First-principles data

Calculations on AuAg2CuIn in R3m (at 6 GPa) with DFT (r2SCAN) yield a V/N of 16.6 Å³/atom.